- Ru(0001), with a quarter layer of O in hcp hollows (2×2) versus methylated amorphous SiO2 (a model of SiOCH), with 2.8 Si-CH3 and 1.4 OH per nm², initial uptake of bis(ethylcyclopentadienyl)ruthenium with no inhibitor, precursor at 10 Pa: transition-state theory on r2SCAN+rVV10 (no better than guessing on published processes) (remark: this method missed its lab check on sticking probabilities; first steps on ideal surfaces, not a film's selectivity; one patch of a glass that a learned potential made; the limits are for a further step that takes 1 s or no time; the slab may have a lower form; this approach missed its lab check on selectivity; uptake on O-covered Ru may be too high; uptake on SiOCH may be too high) lower limit of log10 of the uptake rate on O-covered Ru over that on SiOCH (150 °C) 18.8, upper limit of log10 of the uptake rate on O-covered Ru over that on SiOCH (150 °C) 22.8